DFT results

r²SCAN predicts that Y$_2$MgIrO$_6$ (space group R3, No. 146) has a largest spin moment within a sphere of 0.47 μB.
r²SCAN gives Al$_3$O$_3$N (space group Pnma, No. 62) a field gradient Vzz (N) of 1.40 ×10²¹ V/m², a field gradient's asymmetry (N) of 0.01, a quadrupole coupling size (N) of 0.693 MHz and a highest NQR line (N) of 0.522 MHz.